gaseous SrS, name: strontium monosulfide | binary-encounter-Bethe (BEB) theory on Hartree-Fock orbitals with an ωB97M-V threshold (remark: this method missed its lab check) | maximum total electron ionization cross section σ_max 14.4 Å²
gaseous AsOF2, name: difluorooxoarsenic | binary-encounter-Bethe (BEB) theory on G0W0 levels//ωB97X-D3(BJ) (remark: this method missed its lab check) | maximum total electron ionization cross section σ_max 6.78 Å²
gaseous GeCl2(NH2)2, name: diaminodichlorogermane | binary-encounter-Bethe (BEB) theory on G0W0 levels//ωB97X-D3(BJ) (remark: this method missed its lab check) | maximum total electron ionization cross section σ_max 15.3 Å²
gaseous SiHMeCl, name: chlorohydrido(methyl)silicon | binary-encounter-Bethe (BEB) theory on Hartree-Fock orbitals with an ωB97M-V threshold (remark: this method missed its lab check) | maximum total electron ionization cross section σ_max 9.71 Å²
gaseous ScCl3, name: scandium trichloride | binary-encounter-Bethe (BEB) theory on G0W0 levels//ωB97X-D3(BJ) (remark: not checked against measurements) | maximum total electron ionization cross section σ_max 13.6 Å² | electron energy at the ionization cross section maximum 69 eV
gaseous Y(NH2)2, name: diamidoyttrium | binary-encounter-Bethe (BEB) theory on G0W0 levels//ωB97X-D3(BJ) (remark: not checked against measurements) | maximum total electron ionization cross section σ_max 11.9 Å² | electron energy at the ionization cross section maximum 63 eV
gaseous BHF2, name: difluoroborane | binary-encounter-Bethe (BEB) theory on G0W0 levels//ωB97X-D3(BJ) (remark: this method missed its lab check) | maximum total electron ionization cross section σ_max 4.13 Å²
gaseous AlF2I, name: difluoroiodoaluminium | binary-encounter-Bethe (BEB) theory on G0W0 levels//ωB97X-D3(BJ) (remark: this method missed its lab check) | maximum total electron ionization cross section σ_max 9.36 Å²
gaseous SiMe2(SiH3), name: dimethyl(silyl)silicon | binary-encounter-Bethe (BEB) theory on Hartree-Fock orbitals with an ωB97M-V threshold (remark: this method missed its lab check) | maximum total electron ionization cross section σ_max 14.0 Å²
gaseous SnCl3(hfac), name: trichloro(hexafluoroacetylacetonato)tin | binary-encounter-Bethe (BEB) theory on G0W0 levels//ωB97X-D3(BJ) (remark: this method missed its lab check) | maximum total electron ionization cross section σ_max 29.8 Å²
gaseous AlMe3(NMe3), name: trimethyl(trimethylamine)aluminium | binary-encounter-Bethe (BEB) theory on G0W0 levels//ωB97X-D3(BJ) (remark: this method missed its lab check) | maximum total electron ionization cross section σ_max 24.9 Å²
gaseous Ta(CH2Ph)Cl4, name: (benzyl)tetrachlorotantalum | binary-encounter-Bethe (BEB) theory on G0W0 levels//ωB97X-D3(BJ) (remark: not checked against measurements) | maximum total electron ionization cross section σ_max 35.1 Å² | electron energy at the ionization cross section maximum 70 eV
gaseous GaMe2(NCO), name: (isocyanato)dimethylgallium | binary-encounter-Bethe (BEB) theory on G0W0 levels//ωB97X-D3(BJ) (remark: this method missed its lab check) | maximum total electron ionization cross section σ_max 14.0 Å²
gaseous GaMe2(CH2tBu), name: dimethyl(neopentyl)gallium | binary-encounter-Bethe (BEB) theory on G0W0 levels//ωB97X-D3(BJ) (remark: this method missed its lab check) | maximum total electron ionization cross section σ_max 24.8 Å²
gaseous PtCl, name: platinum monochloride | binary-encounter-Bethe (BEB) theory on G0W0 levels//ωB97X-D3(BJ) (remark: not checked against measurements) | maximum total electron ionization cross section σ_max 11.2 Å² | electron energy at the ionization cross section maximum 69 eV
gaseous Pt(OH)(hfac), name: (hexafluoroacetylacetonato)(hydroxo)platinum | binary-encounter-Bethe (BEB) theory on Hartree-Fock orbitals with an ωB97M-V threshold (remark: not checked against measurements) | maximum total electron ionization cross section σ_max 21.7 Å² | electron energy at the ionization cross section maximum 106 eV
gaseous ZrF3(NMe2), name: (dimethylamido)trifluorozirconium | binary-encounter-Bethe (BEB) theory on G0W0 levels//ωB97X-D3(BJ) (remark: not checked against measurements) | maximum total electron ionization cross section σ_max 15.4 Å² | electron energy at the ionization cross section maximum 92 eV
gaseous N2F2, name: difluorodiazene | binary-encounter-Bethe (BEB) theory on G0W0 levels//ωB97X-D3(BJ) (remark: this method missed its lab check) | maximum total electron ionization cross section σ_max 5.40 Å²
gaseous AlCl(SH), name: chloro(sulfanyl)aluminium | binary-encounter-Bethe (BEB) theory on G0W0 levels//ωB97X-D3(BJ) (remark: this method missed its lab check) | maximum total electron ionization cross section σ_max 11.0 Å²
gaseous Sn(tBu)(NMe2)3, name: (tert-butyl)tris(dimethylamido)tin | binary-encounter-Bethe (BEB) theory on G0W0 levels//ωB97X-D3(BJ) (remark: this method missed its lab check) | maximum total electron ionization cross section σ_max 42.7 Å²
gaseous GeCl3(NHtBu), name: (tert-butylamino)trichlorogermane | binary-encounter-Bethe (BEB) theory on Hartree-Fock orbitals with an ωB97M-V threshold (remark: this method missed its lab check) | maximum total electron ionization cross section σ_max 23.7 Å²
gaseous Rh(OMe)2, name: dimethoxorhodium | binary-encounter-Bethe (BEB) theory on G0W0 levels//ωB97X-D3(BJ) (remark: not checked against measurements) | maximum total electron ionization cross section σ_max 16.1 Å² | electron energy at the ionization cross section maximum 82 eV
gaseous CoMe(CO)3, name: tricarbonyl(methyl)cobalt | binary-encounter-Bethe (BEB) theory on G0W0 levels//ωB97X-D3(BJ) (remark: not checked against measurements; a ground state's spin is unsure) | maximum total electron ionization cross section σ_max 16.5 Å² | electron energy at the ionization cross section maximum 94 eV
gaseous AlCl3(NCMe), name: (acetonitrile)trichloroaluminium | binary-encounter-Bethe (BEB) theory on G0W0 levels//ωB97X-D3(BJ) (remark: this method missed its lab check) | maximum total electron ionization cross section σ_max 19.4 Å²